DFT results

hybrid DFT (HSE06) run on Ti6CN2 (space group P42/mnm, no. 136) finished: density of states N(E) averaged over approximately E_F ± 0.4 eV = 0.376 states/eV per atom